Simulation summary

When elpasolite-type K2LiFeF6 in Fm-3m is calculated with r2SCAN+U, quasi-harmonic to first order, the mean linear thermal expansion at 300 K by r2SCAN+U is 32.6 10⁻⁶/K, the mean Grüneisen parameter at 300 K by r2SCAN+U is 1.78 and the thermal pressure coefficient at 300 K by r2SCAN+U is 4.98 MPa/K.